First-principles data

Q: What does PBEsol give for Pt replacing Pb in rock-salt PbTe in Fm-3m, #225 (1 in 16) (remark: doubtful)?
A: The net magnetic moment of the simulation cell (spin only) is 0.497 Bohr magnetons and the maximum spin magnetic moment on a single atom is 0.102 Bohr magnetons.

Task: estimate the TM result for Na replacing In in ZB InAs (1 in 16) (remark: doubtful: the moment doesn't fit the electron count, so bands are partly filled on this k-mesh).
Answer: net magnetic moment of the simulation cell (spin only) 0.889 Bohr magnetons and maximum spin magnetic moment on a single atom 0.068 Bohr magnetons

Task: estimate the rVV10 result for Pt substituting for Ag in AgC4N3 in Ima2 (1 in 6).
Answer: net magnetic moment of the simulation cell (spin only) 1 Bohr magnetons and maximum spin magnetic moment on a single atom 0.372 Bohr magnetons

Task: estimate the LDA result for Cl replacing S (next to 2 Hf and 1 Zr) in a sheet of TiZrHfS6 (8.33% Cl) (remark: doubtful).
Answer: net magnetic moment of the simulation cell (spin only) 0.245 Bohr magnetons and maximum spin magnetic moment on a single atom 0.088 Bohr magnetons

Task: estimate the PBEsol result for a neutral Bi vacancy (site 1 of 2) in SrBi2SnO6 in R3 (30-atom cell) (remark: doubtful: two programs disagree under PBEsol).
Answer: net magnetic moment of the simulation cell (spin only) 1.001 Bohr magnetons

Q: What does PBEsol+D3(BJ) give for a neutral P antisite on the Ga site in AlGaPSb in P-4m2, #115 (32-atom cell)?
A: The net magnetic moment of the simulation cell (spin only) is 0.026 Bohr magnetons and the maximum spin magnetic moment on a single atom is 0.003 Bohr magnetons.

Q: What does vdW-DF give for As replacing Mg (6-fold site) in TiMg2O4 in P4122, #91 (1 in 8)?
A: The net magnetic moment of the simulation cell (spin only) is 1 Bohr magnetons and the maximum spin magnetic moment on a single atom is 0.753 Bohr magnetons.

Task: estimate the r²SCAN result for a neutral Al-site vacancy (site 1 of 2) in defect chalcopyrite Al2CdS4 in I-4, #82 (35-atom cell).
Answer: net magnetic moment of the simulation cell (spin only) 1 Bohr magnetons and maximum spin magnetic moment on a single atom 0.136 Bohr magnetons

Q: What does HSE06 give for Ti substituting for Cd in Cu2CdSnTe4 in I-42m (1 in 4) (remark: doubtful)?
A: The net magnetic moment of the simulation cell (spin only) is 0.250 Bohr magnetons and the maximum spin magnetic moment on a single atom is 0.752 Bohr magnetons.

Task: estimate the PBEsol+D3 result for Cd substituting for Ag in BaAgTeF in P4/nmm (25% Cd) (remark: doubtful).
Answer: net magnetic moment of the simulation cell (spin only) 0.000 Bohr magnetons and maximum spin magnetic moment on a single atom 0.000 Bohr magnetons

Task: estimate the r²SCAN result for Se replacing O (next to 2 Ge) in MnGdGe2O7 in Cmme, #67 (1 in 28).
Answer: net magnetic moment of the simulation cell (spin only) 44 Bohr magnetons and maximum spin magnetic moment on a single atom 6.927 Bohr magnetons

Task: estimate the r²SCAN result for Co substituting for Ca in cubic CaSiO3 perovskite in Pm-3m (12.5% Co).
Answer: net magnetic moment of the simulation cell (spin only) 3 Bohr magnetons